Calculated properties

ZnO, Na(Zn)–Na(Zn) pair, charge -1, spin 1/2, about Cs symmetry, nucleus: Na with 4 O at 2.14 to 2.27 Å, part of the defect, 2.27 Å from the atom with the most spin by HSE06 hybrid DFT (remark: the isotropic part lacks core polarization) → A(²³Na) principal component of smallest magnitude 3.58 MHz, ²³Na A-tensor eigenvalue with the second-largest absolute value -8.79 MHz, A(²³Na) principal component of largest magnitude -8.85 MHz